First-principles data

rhombohedral NiIn2SnO6 [R3, #146] by HSE => magnetic moment per atom 0.20 μ_B/atom
IrPt4Ag3 [P3m1], +1.5% biaxial strain in the (0001) plane, other dimensions held by r²SCAN (remark: doubtful) => magnetic moment per atom 0.26 μ_B/atom
trigonal MnSnCl6 [P312, #149] by r²SCAN (remark: not the ground state) => magnetic moment per atom 0.62 μ_B/atom
rhombohedral Sc4Co2PdZn [R-3m, #166], spins alternating (10-10) planes by r²SCAN => magnetic moment per atom 0.00 μ_B/atom
Li5RhO4 [C2/m] by HSE12s => magnetic moment per atom 0.20 μ_B/atom
monoclinic TiNb3SSe7 [Pm, #6] by HSE06+D3(BJ) (remark: doubtful: a missing or small moment may come from starting with too little spin, or none) => magnetic moment per atom 0.08 μ_B/atom
tetragonal Pd2Pt3Ni2 [I4mm, #107], on the lattice of Co2Pt3Ni2 by HISS => magnetic moment per atom 0.55 μ_B/atom
monoclinic Sc2V2AsP3O16 [Cm, #8], spins ferromagnetic by r²SCAN => magnetic moment per atom 0.17 μ_B/atom
tetragonal Cr4Al3 [I4/mmm, #139], +1.6% biaxial strain in the (001) plane by LDA (remark: doubtful) => magnetic moment per atom 0.13 μ_B/atom
RuCo2NiSi2 [P3m1] by HSE03 => magnetic moment per atom 0.64 μ_B/atom
tetragonal Ta4CrFe3 [I4/mmm, #139] by r²SCAN => magnetic moment per atom 0.26 μ_B/atom
tetragonal FeRhPdMn [I-4m2, #119], at 9 GPa by LDA => magnetic moment per atom 0.02 μ_B/atom
cubic RhCo2 [Fd-3m, #227] by HSE => magnetic moment per atom 1.63 μ_B/atom
Ti3VO8 [C222], -2.25% biaxial strain in the (100) plane by r²SCAN => magnetic moment per atom 0.08 μ_B/atom
VSn2Pt2S10 [P-3m1] by rev-vdW-DF2 => magnetic moment per atom 0.07 μ_B/atom
orthorhombic NbVZr2Ti4As4 [Amm2, #38] by r²SCAN => magnetic moment per atom 0.13 μ_B/atom
tetragonal MnRh2Cd4 [P4/mmm, #123] by LDA => magnetic moment per atom 0.00 μ_B/atom
trigonal Nb2Co4Al3 [P-3m1, #164] by HSEsol => magnetic moment per atom 0.75 μ_B/atom
Co2P2O7 [C2/m] by GGA-PBEsol => magnetic moment per atom 0.55 μ_B/atom
rutile VO2, +0.75% uniaxial strain along [110] by r²SCAN => magnetic moment per atom 0.33 μ_B/atom
rhombohedral Co4PtRh3 [R3m, #160] by r²SCAN => magnetic moment per atom 1.27 μ_B/atom
rhombohedral Ba6Re2N6O [R-3, #148] by SOGGA => magnetic moment per atom 0.00 μ_B/atom
tetragonal MoGeO4 [P-42_1m, #113] by TASK => magnetic moment per atom 0.33 μ_B/atom
Ir2CoPdSi2 [P3m1] by SOGGA => magnetic moment per atom 0.12 μ_B/atom
orthorhombic Mn3Ga2Si [Cmmm, #65] by HSEsol => magnetic moment per atom 1.87 μ_B/atom
rhombohedral Cr3MnSe8 [R-3m, #166] by r²SCAN-L => magnetic moment per atom 0.82 μ_B/atom
TlNiInF6 [P312] by LDA => magnetic moment per atom 0.22 μ_B/atom
orthorhombic CrRhNi2 [F222, #22], +2.4% biaxial strain in the (001) plane, other dimensions held by LDA => magnetic moment per atom 0.00 μ_B/atom
tetragonal Rb3MnO4 [I-42m, #121], at 2 GPa by HSE => magnetic moment per atom 0.25 μ_B/atom
tetragonal FePd6Cu [P4/mmm, #123] by r²SCAN => magnetic moment per atom 0.63 μ_B/atom
cubic Mn4C [Pm-3m, #221], on the lattice of Mn4N by r²SCAN+rVV10 => magnetic moment per atom 2.53 μ_B/atom
wolframite NiWO4, +1.5% uniaxial strain along [010] by mBEEF => magnetic moment per atom 0.33 μ_B/atom